Calculated properties

[DFT (r2SCAN)] SbP2O6 in Cmcm: average net Bader charge per Sb atom = 1.55 e, average net Bader charge per P atom = 3.88 e, average net Bader charge per O atom = -1.55 e